| compound | case | method | remark | base-10 logarithm of the per-site net rate in s⁻¹ at 150 °C, assuming no competing reactions | base-10 logarithm of the per-site net rate in s⁻¹ at 250 °C, assuming no competing reactions | base-10 logarithm of the per-site net rate in s⁻¹ at 350 °C, assuming no competing reactions | base-10 logarithm of the per-site net rate in s⁻¹ at 450 °C, assuming no competing reactions |
|---|---|---|---|---|---|---|---|
| amorphous SiO2 with 4.1 OH per nm² | reaction OH* + benzotriazole → C6H4N3* + H2O, 1.45 nm² cell, gas at 10 Pa | transition-state theory on rev-vdW-DF2//r²SCAN+rVV10 | this method missed its lab check on sticking probabilities; one patch of a glass that a learned potential made; the slab has a lower form | -1.9 | -1.1 | -1.2 | -1.3 |